According to PBE, a Ga dopant on a Zn site (site 1 of 4) in MnZn4Se5 [#8] (1 out of 12) (remark: doubtful: the moment doesn't fit the electron count, so bands are partly filled on this k-mesh) has a total spin magnetic moment of the cell of 14.12 Bohr magnetons and a maximum site-projected spin moment of 4.130 Bohr magnetons.
At the PET-OMat-S (machine-learned potential) level, the (001) B31 rhodium monogermanide surface (thickness t = 9.7 Å) shows a specific surface energy of 1.38 J m⁻².
At the PBE level, trimagnesium diphosphide (Mg3P2) [#164] (remark: doubtful: it includes the strain energy of another functional's geometry) shows an E_form of -0.67 eV per atom. When Mg3P2 (Ia-3) is measured, the formation enthalpy is -464.6 kJ/mol, or -0.9631 eV/atom (298 K, relative to white phosphorus).
At the PBE level, the (010) CoPdNi2 surface [#12] (thickness t = 5.2 Å) shows an average nearest-neighbor distance of 2.421 Å, a z_max − z_min of the slab's atomic positions of 4.106 Å and a minimum atomic pair distance r_min of 2.377 Å.
At the HSE06 level, the (010) Al4PAsSb2 surface [#8] (thickness t = 6.2 Å) (remark: doubtful: the step to a band edge, which was taken from another method's bands, may not hold here) shows a theoretical minimum vertical band gap of 0.738 eV.
According to HSE06, a 2D sheet of WMo2S6 [#8] (1L) has a theoretical minimum vertical band gap of 2.203 eV.
According to PET-OMAD-S (machine-learned potential), a neutral vacancy on the Ir sublattice in LiIrGa2 [#139] (biaxially strained by +1.5% in the (001) plane, supercell of 32 atoms, pure-element chemical potentials) has an E_form of 1.64 eV.
At the LDA (VWN) level, the (110) NaCl-type rubidium hydride surface (thickness t = 12.6 Å) (remark: doubtful: it includes the strain energy of another functional's geometry) shows a specific surface energy of 0.33 J m⁻².